Simulation summary

crystal; symmetry; functional; direction-averaged plasma frequency [eV]
PtScSi; Pnma; r2SCAN, from the Fermi surface; 3.87